Simulation summary

crystal  symmetry  case  theory  remark  result  observed
infinite-layer CaFeO2  P4/mmm  -  PBEsol  -  density of electronic states g(E) within roughly 0.2 eV on either side of the Fermi level 0.456 states/eV per atom; average v_F 3.769 10⁵ m/s; degree of spin polarisation around E_F -56.82 %; highest spin moment of any atom 2.558 μ_B  -
Ta6C3N  R3  -  PBEsol  -  density of electronic states g(E) within roughly 0.2 eV on either side of the Fermi level 0.465 states/eV per atom  -
Mn3AlB4  Pmmm  +2% biaxial strain in the (001) plane  r2SCAN+rVV10  -  density of electronic states g(E) within roughly 0.2 eV on either side of the Fermi level 0.498 states/eV per atom; degree of spin polarisation around E_F -45.94 %; highest spin moment of any atom 2.672 μ_B  -
TaRuCo  P63/mmc  -  r²SCAN  doubtful: the average over energy may be far from the value at the Fermi level itself, and can even change the other way  density of electronic states g(E) within roughly 0.2 eV on either side of the Fermi level 0.601 states/eV per atom  -
Ba2AsVN4  P4mm  on the lattice of Ba2PVN4  PBEsol  -  density of electronic states g(E) within roughly 0.2 eV on either side of the Fermi level 0.202 states/eV per atom  -
Sc6GaAl  P-6m2  -  v2-sregTM  -  density of electronic states g(E) within roughly 0.2 eV on either side of the Fermi level 1.607 states/eV per atom  -
Mn2Fe5Al  I4/mmm  -  HSE06  doubtful: the cell isn't fully relaxed  density of electronic states g(E) within roughly 0.2 eV on either side of the Fermi level 0.329 states/eV per atom; degree of spin polarisation around E_F -28.28 %; highest spin moment of any atom 3.747 μ_B  -
CrB-type niobium monoboride  Cmcm  -2% uniaxial strain along [100]  r²SCAN  -  density of electronic states g(E) within roughly 0.2 eV on either side of the Fermi level 0.228 states/eV per atom; average v_F 6.321 10⁵ m/s; E(ε) − E(0) 6.363 meV/atom; longitudinal stress in uniaxial tension (+) or compression (−) -9.071 GPa  -
TiTaFeCo  F-43m  -  HSE06  doubtful  density of electronic states g(E) within roughly 0.2 eV on either side of the Fermi level 0.297 states/eV per atom; degree of spin polarisation around E_F 53.87 %; highest spin moment of any atom 1.870 μ_B  -
AlB2-type NbB2  P6/mmm  -  r²SCAN  -  density of electronic states g(E) within roughly 0.2 eV on either side of the Fermi level 0.325 states/eV per atom; average v_F 8.587 10⁵ m/s  -
CuAl2-type iron digermanide  -  -  LDA  -  density of electronic states g(E) within roughly 0.2 eV on either side of the Fermi level 0.604 states/eV per atom; degree of spin polarisation around E_F -35.02 %; highest spin moment of any atom 1.033 μ_B  ordered moment 1 μB (for Fe, 4.2 K, approximate)
Ta3TeSe5  Cm  -  HSE06+D3(BJ)  doubtful  density of electronic states g(E) within roughly 0.2 eV on either side of the Fermi level 0.331 states/eV per atom  -
Ni2Cu7  P-31m  -  PBEsol  -  density of electronic states g(E) within roughly 0.2 eV on either side of the Fermi level 0.522 states/eV per atom; VRH shear modulus G 70.09 GPa; Hill-averaged Young's modulus 186.5 GPa; second-order elastic constant C11 306.1 GPa; second-order elastic constant C12 136.6 GPa; second-order elastic constant C13 110.7 GPa  -
IrRu5  Cmmm  -3% biaxial strain in the (001) plane  TM  -  density of electronic states g(E) within roughly 0.2 eV on either side of the Fermi level 0.966 states/eV per atom  -
Cd2LaRh  Cmcm  +2% uniaxial strain along [010]  r²SCAN  -  density of electronic states g(E) within roughly 0.2 eV on either side of the Fermi level 0.531 states/eV per atom; E(ε) − E(0) 2.769 meV/atom; longitudinal stress in uniaxial tension (+) or compression (−) 2.060 GPa  -
UCuBi2  P4/nmm  -  r²SCAN  not the ground state  density of electronic states g(E) within roughly 0.2 eV on either side of the Fermi level 1.052 states/eV per atom; degree of spin polarisation around E_F 74.18 %; highest spin moment of any atom 2.577 μ_B  -